Computed values

Crystal	Space group	Functional	Formation energy [eV/atom]
NaAgAu2Br6	P1, No. 1	r²SCAN+rVV10	-0.49
Ba4RhNBr2	P2/m, No. 10	r²SCAN+rVV10	-1.29
Ta2GeB	P6_3/mmc, No. 194	DFT-r2SCAN	-0.55
La5Pd5Cu2	C2/m, No. 12	DFT-r2SCAN	-0.67
CaMg3Cu2	P6/mmm, No. 191	DFT-r2SCAN	-0.07
Sr2Cu2O5	Ima2, No. 46	DFT-r2SCAN	-1.71
RbCoRuCl6	C2, No. 5	r²SCAN+U+rVV10	-1.17
TaWMn4	F-43m, No. 216	DFT-r2SCAN	0.05
GdCrCl6	C2	r²SCAN+U+rVV10	-1.97
KGaPu2Cl8	P2/m, No. 10	r²SCAN+rVV10	-2.16
Na3SmTb2S6	C2/m	DFT-r2SCAN	-2.13
Ca3Cu3Zn	C2/m, No. 12	DFT-r2SCAN	-0.15